Simulation summary

Within PBEsol on HSE06 geometries, Mg on Al's site next to Si on Al's site in θ-Al2O3 (C2/m) (charge +1, spin 1/2, on the Al site with 4 O at a mean 1.77 Å and the Al site with 6 O at a mean 1.93 Å, about C1 symmetry) (remark: HSE06, which gave the structure, may spread the hole too far) is found to have a net unpaired spin on all aluminum atoms combined of -0.01 electrons, a net unpaired spin on all magnesium atoms combined of 0.00 electrons, a net unpaired spin on all oxygen atoms combined of 1.01 electrons and a net unpaired spin on all silicon atoms combined of 0.00 electrons.

A calcium-for-aluminum substitution next to a germanium-for-aluminum substitution in wurtzite aluminum nitride (q = +1, S = 1/2, approximately C1 symmetry) was studied in DD-PBE0 on HSE06 geometries, where its net unpaired spin on all aluminum atoms combined equals 0.00 electrons, its net unpaired spin on all calcium atoms combined equals 0.05 electrons, its net unpaired spin on all germanium atoms combined equals 0.00 electrons and its net unpaired spin on all nitrogen atoms combined equals 0.95 electrons.